Calculated properties

Q: What does DFT-PBE give for a slab cut parallel to the (001) plane of In (indium) (approximately 12 Å thick)?
A: The WF is 3.8 eV.

Q: What does PBE+D3(BJ) give for an ultrathin sheet of TiPt2S2Se4 (Cm, monoclinic) (1 ML)?
A: The heat of formation is -0.5 eV/atom.

Q: What does MACE-MPA-0 (machine-learned potential) give for the (010) surface of Ru2PtNi (Cm) (5.3 Å film)?
A: The surface energy is 2.4 J m⁻².

Task: estimate the MACE-MPA-0 (machine-learned potential) result for a neutral O vacancy in anatase TiO2 (I41/amd) (30-atom cell, O-rich).
Answer: formation energy E_f 4.7 eV

Q: What does DFT-PBEsol give for a (11-20)-oriented surface of BeGeAs2 (R3m, rhombohedral) (slab thickness = 7.6 Å)?
A: The computed smallest direct gap is 0.649 eV.

Task: estimate the DFT-PBEsol result for a (1 0 1)-oriented surface of CoPtSi4 (P4/mmm, tetragonal) (slab thickness = 6.4 Å).
Answer: average nearest-neighbor distance 2.308 angstrom, slab thickness between the outermost nuclei 4.622 angstrom and shortest interatomic distance 2.256 angstrom

Task: estimate the r²SCAN+D3(BJ)-ATM result for MgZn2Si3N6 (P31m, trigonal).
Answer: Hill-averaged shear modulus G_H 100.4 GPa, VRH Young's modulus 254.6 GPa, Γ-point frequency of the computational cell's topmost phonon branch 1045 cm^-1 and mixing energy relative to ZnSiN2 and MgSiN2 in the P3m1 structure -7.134 meV/atom

Task: estimate the DFT-PBEsol result for InAlO3 (R-3c, rhombohedral) (remark: doubtful: it includes the strain energy of another functional's geometry).
Answer: heat of formation -2.1 eV/atom

Task: estimate the r²SCAN+rVV10 result for a sheet of WSSe (P-3m1) (1 layer) (remark: doubtful).
Answer: electron affinity (EA) 4.0 eV

Q: What does DFT-PBEsol give for Ru2Co3AgAl6 (P-3m1)?
A: The D(E) averaged from about 0.4 eV below to about 0.4 eV above E_F is 0.494 states/eV per atom, the spin polarization ratio near the Fermi energy is -3.64 % and the max. atomic spin moment m_s is 0.412 Bohr magnetons.

Q: What does DFT-PBE give for a substitutional Se impurity at the As site (Se_As) (site 4 of 5) in In6PAs5 (Pm, monoclinic) (1-in-10 replacement)?
A: The computed electronic gap between occupied and empty levels is 0.000 eV.

Task: estimate the PET-MAD-S 1.6 (machine-learned potential) result for Ge2TeS (P4/mmm, tetragonal).
Answer: average volume per atom 24 A^3/atom

Task: estimate the DFT-PBE result for Na2BiSbO4 (C2).
Answer: ρ 5.691 g/cm^3, average nearest-neighbor distance 2.143 angstrom, unit-cell parameter a 7.519 angstrom, cell parameter along the b axis 7.507 angstrom, c-axis lattice parameter 5.814 angstrom and conventional-cell β 128.4 °

Task: estimate the DFT-PBE result for a (1 0 0)-oriented surface of InGaAl2N4 (I-4, tetragonal) (slab thickness = 9.2 Å).
Answer: electron affinity (EA) 4.3 eV

Task: estimate the PBE+D3(BJ) result for an ultrathin sheet of rhombohedral bismuth(III) selenide (N = 2 layers).
Answer: electron affinity (EA) 5.1 eV

Task: estimate the rev-vdW-DF2 result for the (0001) surface of α-quartz GeO2 (P3221) (5.8 Å film).
Answer: ionisation energy 8.3 eV